According to r²SCAN+rVV10, calibrated, Gd2SnS4 (I-42d) has an IS (119Sn) of 4.07 mm/s.